First-principles data

r2SCAN+rVV10 predicts that a MgF₂(100) (P4₂/mnm)/CdO(100) (Fm3̄m) stack has a work of separation per unit area of 0.362 J m⁻², a shortest nearest-neighbor distance across the interface of 2.16 Å and an interface dipole of 1.35 eV.
r2SCAN+rVV10 gives a FeAs₂(101) (Pnnm)/BaTiO₃(010) (Amm2) stack, coincidence cell 2 a work of separation per unit area of 0.927 J m⁻², a shortest nearest-neighbor distance across the interface of 1.95 Å and an interface dipole of 1.33 eV.